Simulation summary

HfSnGe2O8 [C2/m], S substituting for O (next to 1 Ge, 1 Hf and 1 Sn), 1 in 24 by HSE06 -> calculated largest eigenvalue gap in the neighborhood of the Fermi level 2.955 eV, calculated energy gap between occupied and unoccupied states 2.955 eV
monoclinic In$_3$Sc$_4$YN$_8$ [Cm], substitutional P on the N site (P$_\text{N}$) (site 7 of 8), site fraction 1/16 by HSE06 -> calculated largest eigenvalue gap in the neighborhood of the Fermi level 1.925 eV, calculated energy gap between occupied and unoccupied states 1.925 eV
monoclinic Sn$_2$Zn$_2$P$_3$As [C2] by HSE06 -> calculated largest eigenvalue gap in the neighborhood of the Fermi level 1.447 eV, calculated energy gap between occupied and unoccupied states 1.447 eV
trigonal Al$_3$Ga$_5$P$_3$As$_5$ [P3m1], neutral interstitial Ga (Ga$_\text{i}$), 48-atom simulation cell by DD-r2SCANH -> calculated largest eigenvalue gap in the neighborhood of the Fermi level 1.385 eV, largest on-site spin moment 0.078 Bohr magnetons
Mg2C3 [Pnnm], Ni substituting for Mg, 12.5% Ni by DD-PBE0 (remark: doubtful) -> calculated largest eigenvalue gap in the neighborhood of the Fermi level 1.490 eV
monoclinic SiS$_2$ [P2$_1$/c] by DD-PBE0 -> calculated largest eigenvalue gap in the neighborhood of the Fermi level 4.651 eV, calculated energy gap between occupied and unoccupied states 4.651 eV
double perovskite Sr2AlTaO6 [Fm-3m], Se substituting for Ta, 1 in 4 by DD-r2SCANH -> calculated largest eigenvalue gap in the neighborhood of the Fermi level 2.297 eV, calculated energy gap between occupied and unoccupied states 2.131 eV, total magnetization of the cell 1 Bohr magnetons, largest on-site spin moment 0.175 Bohr magnetons
trigonal PdLiRbF$_6$ [P312] by HSE06 -> calculated largest eigenvalue gap in the neighborhood of the Fermi level 4.740 eV, calculated energy gap between occupied and unoccupied states 4.740 eV